Computed values

We ran DD-r2SCAN on Si on Al's site next to a vacancy of N in wurtzite AlN (P63mc) (net spin 1 μB at charge +3 and 0 μB at charge +2, in a metastable form at charge +3) (remark: one charge is never the lowest (negative U); the pair isn't bound at some charges; such values missed their lab check) and found that its luminescence band width at 0 K for capture of an electron by the defect with charge +3 is 0.54 eV.
When a shorted capacitor of tetragonal (P4mm) BaTiO3 (001) between Ru(0001) electrodes (11 cation planes thick, ending in TiO2, hcp Ru strained to fit the film, abrupt single-domain model, planes counted from the interface that the polarization points away from) is calculated with r2SCAN+rVV10 (remark: not checked against measurements), the g(E_F) for cation layer 7 is 0.33 per eV per cation, the g(E_F) for cation layer 8 is 0.0041 per eV per cation, the g(E_F) for cation layer 9 is 0.31 per eV per cation, the g(E_F) for cation layer 10 is 0.0073 per eV per cation and the g(E_F) for cation layer 11 is 0.31 per eV per cation.
We ran r2SCAN on MgZnO2:Sb (Pmc2₁, No. 26) with Sb substituting for 3.12% of the Mg (6.6×10²⁰ cm⁻³) (ordered alloy, periodic dopants in charge state q = 0, undoped lattice parameters from r2SCAN) (remark: the same calculation in HSE06 missed its lab check) and found that its spin–orbit coupling (SOC) correction to the optical mass for rigid-band filling of the pure host to the same electron density is 0.0 %.
We ran r2SCAN+rVV10 with HSE06 band edges on a Ni atom occupying an Al lattice site in tetragonal ordered AlSb0.5As0.5 (P-4m2) (chemically ordered alloy) (remark: such peaks were too low in GaN; this method missed its lab check on levels) and found that its emission peak energy for radiative electron capture in charge state 0 is 0.61 eV.
We ran transition-state theory on PBEsol with r2SCAN+rVV10's prefactor on Zn_1 on Ru(0001) (remark: the same calculation in r2SCAN+rVV10 missed its lab check on barriers) and found that its single-path hopping rate in the most favorable direction at 25 °C is 4e+10 s⁻¹ and its single-path hopping rate in the most favorable direction at 100 °C is 8.6e+10 s⁻¹.
When an O atom (bonded to 4 Zn at 1.97 to 2.05 Å) in amorphous In-Zn oxide (In:Zn = 1:5) (defect-free, quenched sample 5) is calculated with HSE06 on r2SCAN geometries (remark: such values missed their lab check; a learned potential made the glass), the ¹⁷O NMR quadrupolar coupling parameter C_Q is 4.54 MHz.
We ran r2SCAN+rVV10 on the removal of one surface atom as Co(g) on CoSi2(111) with Si–Co–Si trilayer termination and 3.6 S atoms nm⁻² adsorbed on the initially clean surface (surface unit cell of 1.10 nm²) (remark: not checked against measurements; a rebuilt layer, which a real surface needn't reach; an upper bound) and found that its removal energy at the easiest site found, with any ligands taken from the surface is 5.89 eV.
When gaseous WCl5(NMe3)⁺ (cation of: pentachloro(trimethylamine)tungsten) is calculated with ωB97M-V//ωB97X-D3(BJ), the GS spin multiplicity is 1.
We ran HSE06 on r2SCAN geometries on an O atom (bonded to 3 In at 2.07 to 2.15 Å) in amorphous indium gallium zinc oxide with an atomic ratio of In:Ga:Zn = 3:2:1 (quenched structure 3, no defects) (remark: such values missed their lab check; a learned potential made the glass) and found that its ¹⁷O NMR quadrupolar coupling parameter C_Q is 4.46 MHz.
When the reaction CH2C(O)O* + O* → CHC(O)O* + OH* on the Rh(100) surface is calculated with optB88-vdW//rev-vdW-DF2 (remark: not checked against measurements), the reaction energy with each species adsorbed separately is 0.16 eV.
When a surface Ga atom (bonded to H and 3 O; 0.1 Å above the adsorbate-free surface's top heavy atom) beside reacted SiH4 (split into SiH3 (on O) and H (on Ga)) on bare β-Ga2O3(010) (coverage 0.73 per nm²) is calculated with PBEsol ΔSCF on r2SCAN+rVV10 geometries (remark: its lab check passed, but had no case like this; the surface is metastable, as it has a lower form; its calibration, in a metal, may not carry over; other products may be lower), the binding energy E_b of the gallium 2p3/2 level with respect to the vacuum level of the surface without adsorbates (calibrated to one measured line) is 1122.99 eV.
When Ta on Al's site in zinc-blende AlP (F-43m) (neutral, 2 unpaired electrons) is calculated with r2SCAN + T-matrix (remark: not checked against measurements; leaves out scattering by the defect's spin or reorientation), the lowest phonon scattering resonance frequency (sharp or broad) from phase-shift analysis is 2.2 THz.
When gaseous SiH3(iBu) (name: isobutylsilane) is calculated with binary-encounter-Bethe (BEB) theory on G0W0 levels//ωB97X-D3(BJ) (remark: not checked against measurements), the Maxwell-averaged electron ionisation rate coefficient ⟨σv⟩ at T_e = 2 eV is 2.6e-16 m³/s, the Maxwell-averaged electron ionisation rate coefficient ⟨σv⟩ at T_e = 3 eV is 2.6e-15 m³/s, the Maxwell-averaged electron ionisation rate coefficient ⟨σv⟩ at T_e = 5 eV is 2e-14 m³/s and the Maxwell-averaged electron ionisation rate coefficient ⟨σv⟩ at T_e = 10 eV is 1.1e-13 m³/s.
When a 5-layer stack of BN in Ab Bc Ca Bc Ca stacking (stacking notation starts at the bottom, capitals mark anions) is calculated with optB86b-vdW (remark: not checked against measurements; this method probably binds layers somewhat too strongly), the interlayer E_bind (per interface) is 25.54 meV/Å².
We ran r2SCAN on an O atom (bonded to 3 Ga at 1.85 to 1.95 Å) in a-In-Ga-O (cation ratio In:Ga = 1:5) (quenched structure 3, no defects) (remark: such values missed their lab check; a learned potential made the glass) and found that its ¹⁷O NMR quadrupolar coupling parameter C_Q is 7.27 MHz and its asymmetry η_Q of the quadrupole coupling tensor is 0.39.
We ran r2SCAN+rVV10 on an antipolar Pbca Hf0.5Zr0.5O2 (001) slab in vacuum (6 cation layers) (2 O replaced (2 F for each) per 53 Å² surface cell per side, layer-by-layer Hf/Zr ordering, indices of the 10.0 × 5.2 × 5.1 Å bulk cell) (remark: not checked against measurements) and found that its percent change in the distance between cation planes 1 and 2 with respect to the bulk (counting inward from each surface and averaging the two) is -2.7 %, its percent change in the distance between cation planes 2 and 3 with respect to the bulk (counting inward from each surface and averaging the two) is -0.2 % and its percent change in the distance between cation planes 3 and 4 with respect to the bulk (counting inward from each surface and averaging the two) is -0.3 %.